Computed values

Task: estimate the HSE result for HfRhPtPd (Pmmm).
Answer: calculated band gap 0.00 eV

Experiment gives unstrained ZnSe (wurtzite, P63mc) a band gap of 2.83 eV.
Q: What does GW (G0W0@HSE06) give for wurtzite ZnSe (+2% (112̄0) biaxial strain)?
A: The calculated band gap is 2.70 eV.

Q: What does HSEsol give for IrNiCuAl3 (P4mm)?
A: The calculated band gap is 0.00 eV.

Task: estimate the HLE17 result for CdSbO₂F (P2₁/m, No. 11) (-0.5% (100) biaxial strain).
Answer: calculated band gap 3.17 eV

Q: What does HISS give for RuPtCuAl₃ (I4/mmm, No. 139)?
A: The calculated band gap is 0.00 eV.

Q: What does HSE give for Ta₄TiN₅ (P6̄m2, No. 187)?
A: The calculated band gap is 0.00 eV.

Task: estimate the HSE result for Sc₂InGa₂N₅ (C2/m, No. 12).
Answer: calculated band gap 3.15 eV

Q: What does HSE give for ordered Mg₀.₅Cd₀.₅O (R3̄m, No. 166)?
A: The calculated band gap is 2.92 eV.

Experiment gives Ta2O5 (phase not stated) a band gap of 3.9 eV.
Task: estimate the HSE result for Ta₂O₅ (Pbam, No. 55).
Answer: calculated band gap 4.56 eV

As measured, Si0.5Ge0.5 (alloy, amorphous) has an optical gap of 1.43 eV (film, hydrogenated a-Si,Ge:H, about 50 at.% Ge, magnetron sputtered, Tauc plot).
Task: estimate the MS-B86bl result for SiGe (Pmna).
Answer: calculated band gap 0.69 eV

Q: What does evGW0@PBEsol give for Ca3SbCl3 (Pm-3m)?
A: The calculated band gap is 3.96 eV.

Q: What does r²SCAN+D3(BJ) give for ordered Sc₀.₅Al₀.₅N (P4/nmm, No. 129)?
A: The calculated band gap is 0.61 eV.

Task: estimate the HSE result for LaRu2Sb2 (I4/mmm).
Answer: calculated band gap 0.00 eV

Q: What does GGA-PBEsol give for Zr5Ru3 (P4/mmm) (on the lattice of Ti5Ru3)?
A: The calculated band gap is 0.00 eV.

Q: What does rSCAN give for In₅Al₃P₅As₃ (P3m1, No. 156)?
A: The calculated band gap is 1.11 eV.

Q: What does HISS+SOC give for TlCdRhCl6 (P312) (-0.5% biaxial strain in the (10-10) plane)?
A: The calculated band gap is 3.84 eV.